Computed values

Task: estimate the r²SCAN result for CeRhAs (Pnma).
Answer: c-axis hole mass m_h,c 1.2 m0, effective hole mass parallel to b 1.9 m0 and m_h* along a 14 m0

Task: estimate the HSE result for monoclinic AuAt (C2/m, No. 12).
Answer: calculated band gap 1.1 eV